| Formula | Space group | Method | Modulus of rigidity (G) [GPa] | Elastic modulus [GPa] | ν | Volumetric mass density [g cm⁻³] | Bulk modulus under hydrostatic loading [GPa] | Universal elastic anisotropy (A<sub>U</sub>) |
|---|---|---|---|---|---|---|---|---|
| NiPS | P2<sub>1</sub>/c | DFT-r2SCAN | 29.5 | 80.0 | 0.36 | 4.25 | 92.3 | 14 |